Formula, Symmetry, Case, Theory, Remark, Result, observed
BaCaHf2O6, Fm-3m, -, GGA-PBEsol, without LO-TO splitting, highest zone-center phonon frequency 862 cm⁻¹, -
CrNi3Tl2Se4, P-4m2, uniaxial [001] strain of +0.5%, GGA-PBE, -, net magnetic moment 0.22 μB per atom, -
MnFePd6, P4/mmm, -, GGA-PBE, -, formation energy -0.17 eV per atom, -
RuNi, P4/mmm, -, r²SCAN, -, volume 12.1 Å³ per atom, -
NaHS, P21/m, -, PET-MAD-S 1.6+D3(BJ) (machine-learned potential), -, lowest optical phonon at the zone centre (negative if imaginary) 81.22 cm⁻¹, -
PtSSe, P3m1, -, PBE+D3(BJ), -, density 8.597 g/cm³; mean distance to the nearest neighbour 2.457 Å; lattice constant a 3.640 Å; lattice constant c 10.30 Å; mean distance from the Pt site to its 6 nearest neighbours 2.457 Å, -
MgZnSe2, R-3m, -, PET-MAD-S 1.6 (machine-learned potential), doubtful: the cell is unstable against strain in DFT, elastic constant C44 29.58 GPa; Poisson's ratio (Hill average) 0.307; longitudinal speed of sound in a polycrystal 4.671 km/s; transverse speed of sound in a polycrystal 2.466 km/s; elastic Debye temperature 303.6 K, -
InAl5P6, P3m1, -, r²SCAN, -, calculated smallest direct gap 2.155 eV, -
Pb5SSe2Te2, R3m, -1.2% biaxial strain in the (0001) plane, GGA-PBEsol, -, volume 29.4 Å³ per atom, -
Al6MoO12, R-3, [11-20]–[1-100] shear strain: +2.25%, HSE06, -, calculated smallest direct gap 3.740 eV, -
15R-ZnS, R3m, at 3 GPa, HSE06, -, calculated smallest direct gap 3.670 eV, "ZnS (zincblende, F-43m) at ambient pressure: band gap 3.8 eV (direct)"
CaTaFe4, F-43m, -, GGA-PBEsol, -, density of states within about 0.2 eV of the Fermi level 0.772 states/eV per atom; spin polarisation near the Fermi level 16.90 %; largest spin moment on one atom 1.695 μB, -
D022 TiAl3, -, -, GGA-PBEsol, -, "density of states within about 0.2 eV of the Fermi level 0.436 states/eV per atom; mean Fermi velocity 4.599 10⁵ m/s; Drude plasma energy (mean over directions) 4.251 eV; Drude plasma energy (in the basal plane) 4.363 eV; Drude plasma energy (along c) 4.018 eV; resistivity times mean free path, ρλ (mean over directions) 14.26 10⁻¹⁶ Ω m²", -
WSSe, -, "free-standing 2D crystal, -0.75% equibiaxial in-plane strain", GFN1-xTB (tight binding), -, lowest optical phonon at the zone centre (negative if imaginary) 214.2 cm⁻¹, -
Zr5SiN8, F-43m, -, GGA-PBEsol, -, bulk modulus 223 GPa, -
HfF4, P2/c, -, PBE+D3(BJ), without LO-TO splitting, highest zone-center phonon frequency 557 cm⁻¹, -